Calculated properties

[DFT (r2SCAN)] cubic Ag3SO4 in Fm-3m: compression modulus = 75 GPa